Simulation summary

ScMgIn in P3m1 by DFT-r2SCAN -> electrons per atom (filled shells, Sc 3d) 2.0, band centre from the Fermi level (filled shells, Sc 3d) -1.65 eV, electrons per atom (filled shells, In 5s) 1.4, band centre from the Fermi level (filled shells, In 5s) -6.11 eV, electrons per atom (filled shells, In 5p) 3.1, band centre from the Fermi level (filled shells, In 5p) -2.49 eV